compound; symmetry; method; volume [Å³/atom]
FeHgNaF6; P321, no. 150; PBE+U; 14.7